We ran r2SCAN meta-GGA on an O atom (bonded to 1 In and 3 Ga; to 2 In and 1 Ga without the defect; 3.77 Å from the defect) at an O vacancy (charge +2; the missing O was bonded to 3 Ga; nearest metals Ga at 1.8 Å, Ga at 1.9 Å, Ga at 3.3 Å, Ga at 3.5 Å and Ga at 3.6 Å) in amorphous In-Ga oxide (In:Ga = 1:5) (remark: such values missed their lab check; a learned potential made the glass; includes a lasting rearrangement of the glass) and found that its oxygen-17 quadrupolar coupling C_Q is -3.56 MHz and its asymmetry parameter η of the electric field gradient tensor is 0.43.